Simulation summary

Within DFT-r2SCAN, wurtzite Ga0.75Sc0.25N with Lu on 12.5% of the cation sites (stress-free, one quasi-random Ga30Sc12Lu6N48 cell, single domain) (remark: not checked against measurements) is found to have an elastic constant C11 of 266 GPa, an elastic constant C12 of 139 GPa, an elastic constant C13 of 122 GPa, an elastic constant C33 of 201 GPa and an elastic constant C44 of 78 GPa.
Within r2SCAN+rVV10, polar orthorhombic (Pca21) ZrO2 with Al on 3.12% of the cation sites, Sc on 3.12% of the cation sites and compensating vacancies on 1.56% of the O sites (stress-free, one quasi-random Zr30AlScO63 cell, single domain, axis 1 the long one and 3 along the polarization as counted from fluorite) (remark: not checked against measurements) is found to have an elastic constant C11 of 333 GPa, an elastic constant C22 of 378 GPa, an elastic constant C33 of 375 GPa, an elastic constant C23 of 124 GPa, an elastic constant C13 of 97 GPa and an elastic constant C12 of 133 GPa.
Within DFT-PBEsol, Sc-doped wurtzite GaN with Sc on 41.7% of cation sites (0 GPa, Ga28Sc20N48 quasirandom supercell, single configuration, one polar domain) (remark: not checked against measurements) is found to have an elastic constant C11 of 262 GPa, an elastic constant C12 of 138 GPa, an elastic constant C13 of 124 GPa, an elastic constant C33 of 191 GPa and an elastic constant C44 of 71 GPa.
polar orthorhombic (Pca21) Hf0.5Zr0.5O2 with Be on 9.38% of the cation sites and compensating vacancies on 4.69% of the O sites (stress-free, one quasi-random Zr15Hf14Be3O61 cell, single domain, axis 1 the long one and 3 along the polarization as counted from fluorite) was studied in DFT-r2SCAN (remark: not checked against measurements), where its elastic constant C11 equals 322 GPa, its elastic constant C22 equals 331 GPa, its elastic constant C33 equals 343 GPa, its elastic constant C23 equals 116 GPa, its elastic constant C13 equals 111 GPa and its elastic constant C12 equals 129 GPa.
Lu-doped wurtzite GaN with Lu on 4.17% of cation sites (0 GPa, Ga46Lu2N48 quasirandom supercell, single configuration, one polar domain) was studied in DFT-r2SCAN (remark: not checked against measurements), where its elastic constant C11 equals 344 GPa, its elastic constant C12 equals 131 GPa, its elastic constant C13 equals 100 GPa, its elastic constant C33 equals 370 GPa and its elastic constant C44 equals 92 GPa.
Zr-doped o-HfO2 (Pca2₁) at 75% of the cation sites, with the dopants layered in successive adjacent cation planes perpendicular to b (mechanically free, Zr24Hf8O64 cell, monodomain, long axis as 1, polarization as 3, sign of P taken from the fluorite reference) was studied in DFT-PBEsol (remark: not checked against measurements), where its elastic constant C11 equals 375 GPa, its elastic constant C22 equals 382 GPa, its elastic constant C33 equals 370 GPa, its elastic constant C23 equals 127 GPa, its elastic constant C13 equals 114 GPa and its elastic constant C12 equals 149 GPa.
polar orthorhombic Hf0.5Zr0.5O2 (space group 29) with cation-site Gd at 12.5% and compensating O vacancies on 3.12% of the O sublattice (single-domain (111) epitaxial film at +2% in-plane biaxial strain, single Hf14Zr14Gd4O62 SQS, 1 ∥ long axis, 3 ∥ polarization defined relative to the fluorite phase) was studied in r2SCAN+rVV10 (remark: not checked against measurements; the polar phase is strongly distorted), where its elastic constant C11 equals 277 GPa, its elastic constant C22 equals 364 GPa, its elastic constant C33 equals 369 GPa, its elastic constant C23 equals 121 GPa, its elastic constant C13 equals 87 GPa and its elastic constant C12 equals 110 GPa.
Within DFT-r2SCAN, wurtzite Ga0.75Sc0.25N with charge-compensating vacancies on 4.17% of cation sites and 4.17% of N sites (0 GPa, Ga34Sc12N46 quasirandom supercell, single configuration, one polar domain) (remark: not checked against measurements) is found to have an elastic constant C11 of 250 GPa, an elastic constant C12 of 104 GPa, an elastic constant C13 of 86 GPa, an elastic constant C33 of 245 GPa and an elastic constant C44 of 63 GPa.
polar orthorhombic (Pca21) HfO2 with Ba on 3.12% of the cation sites and compensating vacancies on 1.56% of the O sites ((001) film at +2% biaxial strain, one quasi-random Hf31BaO63 cell, single domain, axis 1 the long one and 3 along the polarization as counted from fluorite) was studied in DFT-PBEsol (remark: not checked against measurements), where its elastic constant C11 equals 236 GPa, its elastic constant C22 equals 335 GPa, its elastic constant C33 equals 331 GPa, its elastic constant C23 equals 99 GPa, its elastic constant C13 equals 66 GPa and its elastic constant C12 equals 68 GPa.
Within DFT-PBEsol, wurtzite Al0.67Sc0.33N with Gd on 2.08% of the cation sites (stress-free, one quasi-random Al31Sc16GdN48 cell, single domain) (remark: not checked against measurements) is found to have an elastic constant C11 of 288 GPa, an elastic constant C12 of 147 GPa, an elastic constant C13 of 132 GPa, an elastic constant C33 of 182 GPa and an elastic constant C44 of 95 GPa.
Within r2SCAN+rVV10, polar orthorhombic (Pca21) ZrO2 with Mg on 3.12% of the cation sites and Ta on 6.25% of the cation sites (stress-free, one quasi-random Zr29Ta2MgO64 cell, single domain, axis 1 the long one and 3 along the polarization as counted from fluorite) (remark: not checked against measurements) is found to have an elastic constant C11 of 364 GPa, an elastic constant C22 of 383 GPa, an elastic constant C33 of 371 GPa, an elastic constant C23 of 123 GPa, an elastic constant C13 of 104 GPa and an elastic constant C12 of 140 GPa.
wurtzite Al0.75Sc0.25N with O on 6.25% of the anion sites and compensating vacancies on 2.08% of the cation sites (stress-free, one quasi-random Al35Sc12N45O3 cell, single domain) was studied in DFT-PBEsol (remark: not checked against measurements), where its elastic constant C11 equals 298 GPa, its elastic constant C12 equals 141 GPa, its elastic constant C13 equals 119 GPa, its elastic constant C33 equals 227 GPa and its elastic constant C44 equals 93 GPa.
Within DFT-r2SCAN, wurtzite AlN alloyed with Mg and Ti at 16.7% and 16.7% of the cation sites, respectively ((0001) monodomain film, in-plane biaxial strain 0%, a single quasi-random Al32Mg8Ti8N48 configuration) (remark: not checked against measurements) is found to have an elastic constant C11 of 331 GPa, an elastic constant C12 of 137 GPa, an elastic constant C13 of 118 GPa, an elastic constant C33 of 261 GPa and an elastic constant C44 of 103 GPa.
polar orthorhombic (Pca21) Hf0.5Zr0.5O2 with Cr on 12.5% of the cation sites and compensating vacancies on 3.12% of the O sites (stress-free, one quasi-random Hf14Zr14Cr4O62 cell, single domain, axis 1 the long one and 3 along the polarization as counted from fluorite) was studied in DFT-r2SCAN (remark: not checked against measurements), where its elastic constant C11 equals 292 GPa, its elastic constant C22 equals 367 GPa, its elastic constant C33 equals 342 GPa, its elastic constant C23 equals 117 GPa, its elastic constant C13 equals 79 GPa and its elastic constant C12 equals 120 GPa.
polar orthorhombic ZrO2 (space group 29) with cation-site Mg at 6.25% and compensating O vacancies on 3.12% of the O sublattice (unstressed, one Zr30Mg2O62 special quasi-random structure, single-domain, long axis labelled 1, positive 3 along the polarization relative to the fluorite parent phase) was studied in r2SCAN+rVV10 (remark: not checked against measurements), where its elastic constant C11 equals 317 GPa, its elastic constant C22 equals 377 GPa, its elastic constant C33 equals 379 GPa, its elastic constant C23 equals 129 GPa, its elastic constant C13 equals 96 GPa and its elastic constant C12 equals 135 GPa.
Ca-doped wurtzite ZnO with Ca on 25% of cation sites ((0001) monodomain film, in-plane biaxial strain -3%, a single quasi-random Zn36Ca12O48 configuration) was studied in DFT-r2SCAN (remark: not checked against measurements), where its elastic constant C11 equals 168 GPa, its elastic constant C12 equals 114 GPa, its elastic constant C13 equals 104 GPa, its elastic constant C33 equals 188 GPa and its elastic constant C44 equals 23 GPa.